Task: estimate the DFT-r2SCAN result for Li2BaS2 (space group P-3m1).
Answer: average lattice thermal conductivity at room temperature 3.186 W/(m K), phonon thermal conductivity κ_ph in the plane normal to c at room temperature 2.981 W/(m K), phonon thermal conductivity along the c-axis at room temperature 3.596 W/(m K) and mean κ_lat of the monoisotopic crystal at room temperature 3.204 W/(m K)

Q: What does r²SCAN+rVV10 give for monoclinic ZrTiSe6 (space group Pm, no. 6) (remark: doubtful: it includes the strain energy of another functional's geometry)?
A: The E_mix (ref. ZrSe3 and TiSe3, both P21/m) is 12.08 meV atom⁻¹.